DFT results

compound, case, method, remark, net areal density of Rh atoms added per cycle at 100 °C [atoms/nm²]
Rh(EtCp)(CO)2/(CH3)3CNH2 thermal ALD process for Rh on Rh(111), "doses: 10 Pa for 2 s then 100 Pa for 10 s, with 5 s purges", a mean-field microkinetic model on RPBE//rev-vdW-DF2 (worse than guessing on published processes), "this model missed its lab check; the model has no sink for the precursor's carbon, so any that stays limits growth; unlimited, CVD-like growth from an endless supply of gas, with solid C favoured; may be a numerical spike", 3.7